DFT results

Mo4S3Se4Te (Pm) (+1% uniaxial strain along [010]) was studied in PBE+D3(BJ), where its E_strain equals 0.986 meV atom⁻¹ and its σ_uniaxial (tensile > 0) equals 1.744 GPa.
Within PBE, zinc silicon nitride (ZnSiN2) (P3m1) (+2% biaxial strain in the (11-20) plane) is found to have an E_strain of 8.862 meV atom⁻¹ and a ⟨σ∥⟩ (tension positive) of 6.522 GPa.
Within PBE, NiAs-type SnCu (P63/mmc) (+1.5% uniaxial strain along [0001]) (remark: doubtful) is found to have an E_strain of 1.761 meV atom⁻¹.
HfSnS4 (P-3m1) (-1% uniaxial strain along [11-20]) was studied in PET-OMat-S+D3(BJ) (machine-learned potential), where its E_strain equals 0.876 meV atom⁻¹ and its σ_uniaxial (tensile > 0) equals -1.285 GPa.